Co(tmeda)Cl2 adsorbed on Co/Si-terminated CoSi(100) precovered with 10.2 H per nm² (1.56 nm² cell, tmeda: tetramethylethylenediamine) was studied in rev-vdW-DF2, where its cobalt–nitrogen bond length in the adsorbate equals 2.27 angstrom and its maximum Co–Cl bond distance in the adsorbate equals 2.42 angstrom.